Simulation summary

monoclinic CeSr3Na2S6 (C2/m) was studied in r2SCAN + spin-orbit coupling, where its SOC-induced split-off energy of the valence band equals 0.059 eV, its energy separation of the spin-split valence bands equals 0.00 meV, its spin-splitting parameter α of the valence band equals 0.00 eV Å, its CB spin splitting equals 0.00 meV and its spin-splitting coefficient αCB equals 0.00 eV Å.
Within r2SCAN + spin-orbit coupling, monoclinic Ac5LaP6 (C2/m) is found to have a SOC-induced split-off energy of the valence band of 0.22 eV, an energy separation of the spin-split valence bands of 0.00 meV, a spin-splitting parameter α of the valence band of 0.00 eV Å, a CB spin splitting of 0.00 meV and a spin-splitting coefficient αCB of 0.00 eV Å.
Within r2SCAN + spin-orbit coupling, tetragonal Be2GeSiAs4 (I-4) is found to have a SOC-induced split-off energy of the valence band of 0.30 eV, an energy separation of the spin-split valence bands of 0.00 meV, a CB spin splitting of 0.00 meV and a spin-splitting coefficient αCB of 0.07 eV Å.
Within r2SCAN + spin-orbit coupling, half-Heusler NiYSb is found to have a SOC-induced split-off energy of the valence band of 0.13 eV, an energy separation of the spin-split valence bands of 0.00 meV, a CB spin splitting of 3 meV and a spin-splitting coefficient αCB of 0.15 eV Å.
Within r2SCAN + spin-orbit coupling, tetragonal Zn3MgTe4 (I-42m) is found to have a SOC-induced split-off energy of the valence band of 0.85 eV, an energy separation of the spin-split valence bands of 0.00 meV, a CB spin splitting of 0.00 meV and a spin-splitting coefficient αCB of 0.06 eV Å.
Within r2SCAN + spin-orbit coupling, cubic Ag3PSe4 (P-43n) is found to have a SOC-induced split-off energy of the valence band of 0.15 eV, an energy separation of the spin-split valence bands of 0.00 meV and a CB spin splitting of 0.00 meV.
Within r2SCAN + spin-orbit coupling, rhombohedral Ga2RbCsH8 (R-3m) is found to have a SOC-induced split-off energy of the valence band of 0.087 eV, an energy separation of the spin-split valence bands of 0.00 meV, a spin-splitting parameter α of the valence band of 0.00 eV Å, a CB spin splitting of 0.00 meV and a spin-splitting coefficient αCB of 0.00 eV Å.
Within r2SCAN + spin-orbit coupling, rhombohedral ZnCaAsI (R-3m) is found to have a SOC-induced split-off energy of the valence band of 0.33 eV, an energy separation of the spin-split valence bands of 0.00 meV, a spin-splitting parameter α of the valence band of 0.00 eV Å, a CB spin splitting of 0.00 meV and a spin-splitting coefficient αCB of 0.00 eV Å.
Within r2SCAN + spin-orbit coupling, GaAlSb2 (I-42d) is found to have a SOC-induced split-off energy of the valence band of 0.68 eV, an energy separation of the spin-split valence bands of 0.00 meV and a CB spin splitting of 11 meV.
tetragonal SnBaK2Te4 (I-42m) was studied in r2SCAN + spin-orbit coupling, where its SOC-induced split-off energy of the valence band equals 0.44 eV, its energy separation of the spin-split valence bands equals 11 meV, its spin-splitting parameter α of the valence band equals 0.26 eV Å and its CB spin splitting equals 0.00 meV.
tetragonal VCuAg2Te4 (P-42m) was studied in r2SCAN + spin-orbit coupling, where its SOC-induced split-off energy of the valence band equals 0.28 eV, its energy separation of the spin-split valence bands equals 3 meV, its spin-splitting parameter α of the valence band equals 0.17 eV Å, its CB spin splitting equals 0.00 meV and its spin-splitting coefficient αCB equals 0.06 eV Å.
Within r2SCAN + spin-orbit coupling, monoclinic GeSi (P21) is found to have a SOC-induced split-off energy of the valence band of 0.17 eV, an energy separation of the spin-split valence bands of 0.00 meV and a CB spin splitting of 0.00 meV.
Within r2SCAN + spin-orbit coupling, monoclinic RhRb3F6 (C2/m) is found to have a SOC-induced split-off energy of the valence band of 0.24 eV, an energy separation of the spin-split valence bands of 0.00 meV, a spin-splitting parameter α of the valence band of 0.00 eV Å, a CB spin splitting of 0.00 meV and a spin-splitting coefficient αCB of 0.00 eV Å.
monoclinic Y2S3 (C2/m) was studied in r2SCAN + spin-orbit coupling, where its SOC-induced split-off energy of the valence band equals 0.11 eV, its energy separation of the spin-split valence bands equals 0.00 meV, its spin-splitting parameter α of the valence band equals 0.00 eV Å, its CB spin splitting equals 0.00 meV and its spin-splitting coefficient αCB equals 0.00 eV Å.
orthorhombic ZnCaNa2As2 (Pmc21) was studied in r2SCAN + spin-orbit coupling, where its SOC-induced split-off energy of the valence band equals 0.25 eV, its energy separation of the spin-split valence bands equals 17 meV, its spin-splitting parameter α of the valence band equals 0.56 eV Å and its CB spin splitting equals 0.00 meV.
MgCdGe2As4 (I-4) was studied in r2SCAN + spin-orbit coupling, where its SOC-induced split-off energy of the valence band equals 0.31 eV, its energy separation of the spin-split valence bands equals 3 meV, its spin-splitting parameter α of the valence band equals 0.20 eV Å and its CB spin splitting equals 0.00 meV.